gas-phase ligand exchange between SiH$_2$Br$_2$ and BH$_3$ to form SiH$_3$Br and BH$_2$Br by PBE0-D3(BJ)//ωB97X-D3(BJ) (remark: not checked against measurements) => enthalpic barrier at 298 K from infinitely separated reactants along the singlet reaction path 17.8 kJ mol⁻¹
zinc-blende GaP (F-43m), Pd on Ga's site, net spin 2 μB at charge +1 and 3 μB at charge 0 by HSE06 (remark: the spin is unsure; from an extrapolated curve; such barriers missed their lab check, and real ones can be far lower) => classical h⁺ capture barrier (CCD curve crossing, q$_{initial}$ = 0) 0.01 eV